First-principles data

[GGA-PBE] Hf3NbO8 in Pmm2: heat of formation = -3.20 eV per atom
[DFT-LDA] orthorhombic CsKCa2As2 in No. 47, lattice fixed to that of CsKCa2P2: mean density of states in a window of roughly ±0.2 eV centred on EF = 0.308 states/eV per atom